DFT results

PBEsol ΔSCF on r2SCAN+rVV10 geometries gives a C atom (in C4H10N; bonded to 3 H and C; one of 2 alike) of reacted SiH2(NEt2)2 (split into C4H12NSi (on O) and C4H10N (on Si)) on dried amorphous SiO2, with strained, exposed Si and 1.4 free OH per nm² (coverage 0.69 per nm²) (remark: not checked against measurements; one small patch, and a learned potential made the glass; the surface is metastable, as it has a lower form; other products may be lower) a core-level C 1s binding-energy shift (relative to C bonded to 3 H and C in gaseous SiH2(NEt2)2) of 0.01 eV.
HSE06 ΔSCF on r2SCAN+rVV10 geometries predicts that a C atom (bonded to 3 H and C; one of 6 alike) of intact adsorbed SiH2(NHtBu)2 on bare α-Al2O3(0001) (coverage 0.73 per nm²) (remark: not checked against measurements; partly dissociated, with a bond stretched by over 18%; a bond of the surface opens) has a core-level C 1s binding-energy shift (relative to C bonded to 3 H and C in gaseous SiH2(NHtBu)2) of -0.44 eV.
RPBE ΔSCF on r2SCAN+rVV10 geometries predicts that a C atom (bonded to 3 H and O; one of 4 alike) of intact adsorbed Hf(OMe)4 on 0.25 ML O(hcp)/Ru(0001)-(2×2) (0.99 nm⁻² coverage) (remark: not checked against measurements) has a core-level C 1s binding-energy shift (relative to C bonded to 3 H and O in gaseous Hf(OMe)4, after adding the adsorbate-free surface's work function) of -0.99 eV.